crystal & symmetry & functional & result \\
\hline
Sr6Zn5Al & Cmmm & r2SCAN & mean net atomic charge of Sr from Bader analysis 1.24 e; mean net atomic charge of Zn from Bader analysis -1.19 e; mean net atomic charge of Al from Bader analysis -1.46 e \\
C10H10Cl2N2Si & P-1 & r2SCAN+rVV10 & mean net atomic charge of N from Bader analysis -1.51 e; mean net atomic charge of H from Bader analysis -0.04 e; mean net atomic charge of Si from Bader analysis 2.95 e; mean net atomic charge of C from Bader analysis 0.20 e; mean net atomic charge of Cl from Bader analysis -0.78 e \\
HgLa$_{6}$Ge$_{2}$S$_{14}$ & P3 & r2SCAN & mean net atomic charge of La from Bader analysis 1.96 e; mean net atomic charge of Hg from Bader analysis 0.53 e; mean net atomic charge of Ge from Bader analysis 1.44 e; mean net atomic charge of S from Bader analysis -1.08 e \\
Sc$_{2}$PSe & R$\bar{3}$m & r2SCAN & mean net atomic charge of Sc from Bader analysis 1.67 e; mean net atomic charge of P from Bader analysis -1.92 e; mean net atomic charge of Se from Bader analysis -1.42 e \\
Al$_{2}$Au$_{6}$Ag & Amm2 & r2SCAN & mean net atomic charge of Ag from Bader analysis 0.26 e; mean net atomic charge of Au from Bader analysis -0.72 e; mean net atomic charge of Al from Bader analysis 2.04 e \\
CaGe2O5 & P-1 & r2SCAN & mean net atomic charge of Ca from Bader analysis 1.63 e; mean net atomic charge of Ge from Bader analysis 2.52 e; mean net atomic charge of O from Bader analysis -1.34 e \\
NbV2WMo5 & Cmc21 & r2SCAN & mean net atomic charge of Nb from Bader analysis 0.37 e; mean net atomic charge of V from Bader analysis 0.61 e; mean net atomic charge of W from Bader analysis -0.49 e; mean net atomic charge of Mo from Bader analysis -0.22 e \\
Sn$_{2}$ZnPdBa & P4/nmm & r2SCAN & mean net atomic charge of Ba from Bader analysis 1.26 e; mean net atomic charge of Pd from Bader analysis -0.91 e; mean net atomic charge of Zn from Bader analysis -0.09 e; mean net atomic charge of Sn from Bader analysis -0.13 e \\
CsC$_{8}$ (caesium graphite) & P6/mmm & r2SCAN & mean net atomic charge of Cs from Bader analysis 0.73 e; mean net atomic charge of C from Bader analysis -0.09 e \\
Zr$_{3}$P & Pnma & r2SCAN & mean net atomic charge of Zr from Bader analysis 0.70 e; mean net atomic charge of P from Bader analysis -2.10 e \\
PdKCl$_{3}$ & C2/m & r2SCAN+rVV10 & mean net atomic charge of K from Bader analysis 0.87 e; mean net atomic charge of Pd from Bader analysis 0.67 e; mean net atomic charge of Cl from Bader analysis -0.51 e \\
IrMg$_{2}$Li & Fm$\bar{3}$m & r2SCAN & mean net atomic charge of Li from Bader analysis 0.84 e; mean net atomic charge of Mg from Bader analysis 1.50 e; mean net atomic charge of Ir from Bader analysis -3.83 e \\
CaFeSn2O6 & P42/nmc & r2SCAN+U & mean net atomic charge of Ca from Bader analysis 1.61 e; mean net atomic charge of Fe from Bader analysis 1.44 e; mean net atomic charge of Sn from Bader analysis 2.58 e; mean net atomic charge of O from Bader analysis -1.37 e \\
PtAu3 & C2/m & r2SCAN & mean net atomic charge of Pt from Bader analysis -0.10 e; mean net atomic charge of Au from Bader analysis 0.03 e \\
Zr$_{3}$ScSb$_{2}$ & I4mm & r2SCAN & mean net atomic charge of Sc from Bader analysis 1.45 e; mean net atomic charge of Zr from Bader analysis 0.78 e; mean net atomic charge of Sb from Bader analysis -1.90 e \\
Ni$_{3}$La$_{2}$Si & Fmmm & r2SCAN & mean net atomic charge of La from Bader analysis 1.45 e; mean net atomic charge of Ni from Bader analysis -0.78 e; mean net atomic charge of Si from Bader analysis -0.57 e \\